Calculated properties

1T-TiTe2 (#164) by DFT (LDA) (remark: without LO-TO splitting) → top optical phonon 278 cm⁻¹
Zr2Ti2Se7S (Cm) by HSE06+D3(BJ) → computed band gap 0.15 eV
Ga3SbNAs3 (#25) by PET-OMat-S (machine-learned potential) → energy of formation 0.06 eV per atom
ordered In0.6Al0.4P0.6As0.4 (#44) by WC → volume 24.8 Å³ per atom
Ru2FePd5 (I4/mmm) by WC (remark: not the ground state) → computed band gap 0.00 eV
CaMgTl2I6 (#6) by DFT (LDA) → computed smallest direct gap 2.849 eV
Be3ZnSe4 (#215), P = 7.5 GPa by DFT (PBEsol) → volume 16.7 Å³ per atom
GeSe2 (#122), -1.5% biaxial strain parallel to (110) by hybrid DFT (HSE06) → computed band gap 2.56 eV [measured: unstrained GeSe2 (amorphous): optical gap = 2.18 eV (298 K, Tauc gap)]